wurtzite CdSe (P6₃mc, #186), +3% strain applied along the [0001] axis / DFT (PBE) / lowest optical phonon at the zone centre (negative if imaginary) 33.05 cm⁻¹
PtNi₃Sn₂Si₂ (Pm, #6) / SevenNet-l3i5 (machine-learned potential) / lowest optical phonon at the zone centre (negative if imaginary) 81.11 cm⁻¹
zinc-blende HgSe (F-43m), -1.2% biaxial strain in the (001) plane / DFT (r2SCAN) / lowest optical phonon at the zone centre (negative if imaginary) 115.4 cm⁻¹
SnGeTe₂, two-dimensional crystal, biaxial strain ε_∥ = +2% / PET-MAD-S 1.6 (machine-learned potential) (remark: doubtful: it relaxed to a cell whose proportions differ from the given one's by over 8%) / lowest optical phonon at the zone centre (negative if imaginary) 50.88 cm⁻¹
wurtzite AlN (P6₃mc, #186) / DFT (PBE) / lowest optical phonon at the zone centre (negative if imaginary) 237.0 cm⁻¹ / mean electronic relative permittivity 4.541; vs measured: electronic permittivity = 4.6
YAlN₂ (P4/mmm, #123) / DFT (PBEsol) / lowest optical phonon at the zone centre (negative if imaginary) -308.7 cm⁻¹
PbSi₅Ge₆ (C2, #5) / GFN1-xTB (tight binding) / lowest optical phonon at the zone centre (negative if imaginary) 47.00 cm⁻¹
ScAl₂Sb₃ (P6̄m2, #187) / PET-OMAD-S (machine-learned potential) / lowest optical phonon at the zone centre (negative if imaginary) 70.98 cm⁻¹